Calculated properties

α-quartz O2Si, silver-on-silicon substitution (AgSi), net spin 2 μB at charge +1 and 1 μB at charge 0; HSE06 (remark: the same atoms are lower as another defect); mass-weighted displacement ΔQ between the charge states (+1/0) 3.72 amu^½ Å; largest displacement of an atom between the charge states (+1/0) 0.27 Å
zinc-blende ZnS in F-43m, vacancy of S, net spin 0 μB at charge 0 and 1 μB at charge -1; r2SCAN; mass-weighted displacement ΔQ between the charge states (0/-1) 5.93 amu^½ Å; largest displacement of an atom between the charge states (0/-1) 0.32 Å
As vacancy near the interface of pseudomorphic In0.5Al0.5As on In0.5Ga0.5As(001), 0.7 Å into the In0.5Ga0.5As from interface 1, at a site bonded to 1 Al + 1 Ga + 2 In; HSE06 (remark: one site in one model; one charge is only metastable; this method missed its lab check; includes rebonding); mass-weighted displacement ΔQ between the charge states (+1/-1) 12.0 amu^½ Å
diamond (C), scandium substitutional (ScC), net spin 1 μB at charge 0 and 0 μB at charge -1; HISS; mass-weighted displacement ΔQ between the charge states (0/-1) 2.50 amu^½ Å; largest displacement of an atom between the charge states (0/-1) 0.33 Å
corundum (Al2O3), oxygen divacancy (VO–VO), net spin 1 μB at charge +3 and 0 μB at charge +2; HISS (remark: one charge is never the lowest (negative U); the pair isn't bound at some charges); mass-weighted displacement ΔQ between the charge states (+3/+2) 1.88 amu^½ Å; largest displacement of an atom between the charge states (+3/+2) 0.19 Å
O vacancy near the Si(001)/nitrided SiO2 interface, 1.1 Å into the amorphous SiO2 from interface 1, at a site bonded to 2 Si; HSE06 (remark: one site in one model; one charge is only metastable; this method missed its lab check); mass-weighted displacement ΔQ between the charge states (+2/+1) 3.4 amu^½ Å
4H-CSi in P6_3mc, vacancy–fluorine complex (v_Si–F_i), on the quasi-cubic site of Si, net spin 1 μB at charge -2 and 0 μB at charge -3; r2SCAN; mass-weighted displacement ΔQ between the charge states (-2/-3) 1.08 amu^½ Å; largest displacement of an atom between the charge states (-2/-3) 0.19 Å
Si on Hf's site near the interface of Hf0.5Zr0.5O2/SiO2 on Si(001), 0.8 Å into the amorphous SiO2 from interface 2, the first interface of SiO2 with Hf0.5Zr0.5O2, at a site bonded to 5 O; HSE06 (remark: one site in one model; one charge is only metastable; includes a wider rearrangement of the stack; not converged with the cell's size; this method missed its lab check; includes rebonding); mass-weighted displacement ΔQ between the charge states (0/-2) 25.0 amu^½ Å
MgO in Fm-3m, Cu on Mg's site, net spin 2 μB at charge +1 and 1 μB at charge 0; HSE06; mass-weighted displacement ΔQ between the charge states (+1/0) 1.31 amu^½ Å; largest displacement of an atom between the charge states (+1/0) 0.17 Å
α-GaN, calcium–phosphorus complex (CaGa–PN), net spin 0 μB at charge +1 and 1 μB at charge 0, in a metastable form at charge 0; HISS; mass-weighted displacement ΔQ between the charge states (+1/0) 7.15 amu^½ Å; largest displacement of an atom between the charge states (+1/0) 0.68 Å
rhombohedral LaAlO3 in R-3c, Fe on Al's site, net spin 3 μB at charge +2 and 2 μB at charge +1; r2SCAN (remark: the spin is unsure); mass-weighted displacement ΔQ between the charge states (+2/+1) 1.31 amu^½ Å; largest displacement of an atom between the charge states (+2/+1) 0.05 Å
monoclinic O2Zr in P2_1/c, interstitial carbon (C_i), net spin 1 μB at charge +3 and 0 μB at charge +2, in a metastable form at charge +2; DD-r2SCAN (remark: one charge is never the lowest (negative U)); mass-weighted displacement ΔQ between the charge states (+3/+2) 2.56 amu^½ Å; largest displacement of an atom between the charge states (+3/+2) 0.31 Å
monoclinic Ga2O3, cadmium-on-gallium substitution (CdGa), on the Ga site with 6 O neighbours at a mean 2.00 Å, net spin 2 μB at charge +1 and 1 μB at charge 0; HISS; mass-weighted displacement ΔQ between the charge states (+1/0) 2.95 amu^½ Å; largest displacement of an atom between the charge states (+1/0) 0.22 Å
C-type O3Y2, silicon-on-yttrium substitution (SiY), on the Y site with 6 O neighbours at a mean 2.28 Å, net spin 0 μB at charge -1 and 1 μB at charge -2, in a metastable form at charge -1; HSE06 (remark: it has rearranged away from the named sites); mass-weighted displacement ΔQ between the charge states (-1/-2) 2.47 amu^½ Å; largest displacement of an atom between the charge states (-1/-2) 0.15 Å
2H-AlN, platinum-on-aluminum substitution (PtAl), net spin 1 μB at charge -2 and 0 μB at charge -3; DD-r2SCAN; mass-weighted displacement ΔQ between the charge states (-2/-3) 5.73 amu^½ Å; largest displacement of an atom between the charge states (-2/-3) 0.38 Å
hexagonal La2O3, nickel-on-lanthanum substitution (NiLa), net spin 2 μB at charge -1 and 1 μB at charge -2, in a metastable form at charge -1; HISS (remark: it has rearranged away from the named sites); mass-weighted displacement ΔQ between the charge states (-1/-2) 3.41 amu^½ Å; largest displacement of an atom between the charge states (-1/-2) 0.30 Å